r²SCAN, harmonic predicts that orthorhombic LaInO3 (Pnma) (element: O) has an RMS displacement of O along one axis at 298 K (r2SCAN) of 0.091 Å.